Computed values

Cu3KO2 (P-3m1, trigonal) by r2SCAN+rVV10 → calculated density 4.18 g/cm³, energy relative to the most stable decomposition products 76 meV atom⁻¹, cohesive energy 3.92 eV per atom
YRb3P2 (Ibam, orthorhombic) by r²SCAN → calculated density 2.98 g/cm³, energy relative to the most stable decomposition products 8 meV atom⁻¹, cohesive energy 2.99 eV per atom
MnCoF8 (P-1, triclinic) by r²SCAN → calculated density 3.70 g/cm³, cohesive energy 3.67 eV per atom
manganese(II) pyrovanadate (P-31m, trigonal) by r2SCAN+U → calculated density 3.27 g/cm³, energy relative to the most stable decomposition products 17 meV atom⁻¹; vs experiment: Mn2V2O7 (thortveitite type, C2/m): density = 3.79 g/cm³ (pycnometry)
ZrNiAl-type AlPdGd by r²SCAN → calculated density 7.97 g/cm³, energy relative to the most stable decomposition products 8 meV atom⁻¹, cohesive energy 4.76 eV per atom, N(E_F) 0.55 per eV per atom
γ-lithium metaborate by r²SCAN → calculated density 2.90 g/cm³, energy relative to the most stable decomposition products -25 meV atom⁻¹, cohesive energy 5.92 eV per atom; vs experiment: LiBO2 (P21/c): density = 2.18 g/cm³
Hf2MgO5 (Cmcm, orthorhombic) by GGA-PBE → calculated density 7.05 g/cm³, energy relative to the most stable decomposition products 11 meV atom⁻¹, cohesive energy 7.00 eV per atom
NdRh2As2 (P4/nmm) by r²SCAN → calculated density 9.15 g/cm³, energy relative to the most stable decomposition products 9 meV atom⁻¹, N(E_F) 0.55 per eV per atom